Computed values

crystal	space group	system	theory	remark	result
sapphire (aluminum oxide)	-	complex formed by Zr substituting for Al and La substituting for Al, charge -1, spin 1, about C1 symmetry, nucleus: O with 2 Al at 1.73 to 1.82 Å, 1 Zr at 2.09 Å and 1 La at 2.40 Å, 2.09 Å from the atom with the most spin	DD-PBE0 on HSE06 geometries	-	isotropic ¹⁷O hyperfine coupling a 3.34 MHz; axial ¹⁷O hyperfine coupling b (A∥ = a + 2b) 1.46 MHz; quadrupole coupling eQVzz/h of ¹⁷O -2.07 MHz; net spin on the atom (in its Voronoi cell) 0.095 electrons
monoclinic gallium(III) oxide	-	complex formed by interstitial H and Zn substituting for Ga, charge +1, spin 1/2, on the Ga site with 4 O at a mean 1.84 Å, about C1 symmetry, nucleus: O with 3 Ga at 1.86 to 2.01 Å, 2.43 Å from the atom with the most spin	r2SCAN on HSE06 geometries	in a test radical the isotropic part was over 25% off the all-electron value	isotropic ¹⁷O hyperfine coupling a -52.6 MHz; axial ¹⁷O hyperfine coupling b (A∥ = a + 2b) -37.7 MHz
InGaZnO$_{4}$ (IGZO)	P2/m	Rh substituting for Ga, Ga and Zn ordered in rows, charge -1, spin 1/2, about Cs symmetry, nucleus: O with 2 Zn at 1.92 Å, 1 Ga at 1.96 Å and 1 Rh at 2.25 Å, 2.25 Å from the atom with the most spin	r2SCAN on HSE06 geometries	in a test radical the isotropic part was over 25% off the all-electron value	isotropic ¹⁷O hyperfine coupling a -78.7 MHz; axial ¹⁷O hyperfine coupling b (A∥ = a + 2b) -15.8 MHz
HfSiO$_{4}$ (hafnium orthosilicate)	I4$_{1}$/amd	complex formed by a Si antisite on the Hf site and N substituting for O, charge -2, spin 1/2, about C1 symmetry, nucleus: O with 1 Si at 1.60 Å and 1 Hf at 2.01 Å, 2.55 Å from the atom with the most spin	HSE06	-	isotropic ¹⁷O hyperfine coupling a -15.1 MHz; axial ¹⁷O hyperfine coupling b (A∥ = a + 2b) -3.39 MHz; quadrupole coupling eQVzz/h of ¹⁷O -3.53 MHz; field-gradient asymmetry η 0.21; net spin on the atom (in its Voronoi cell) 0.027 electrons; net s spin on the atom (in its PAW sphere) 0.002 electrons